Simulation summary

## Pd4Ag3Hg in R-3m
r²SCAN results
shear modulus μ: 41 GPa
modulus of elasticity: 112 GPa

## hexagonal MgZnBeTe$_{3}$ (11$\bar{2}$0) in P6$_{1}$
r2SCAN+rVV10 results
ionization potential: 5.68 eV

## tetragonal KNa$_{2}$PO$_{4}$ in I$\bar{4}$2m
r²SCAN results
computed E$_{g}$: 5.07 eV

## NaCaPt6Au2B2 in P6/mmm
r²SCAN results
net spin moment: 0.00 μ_B/atom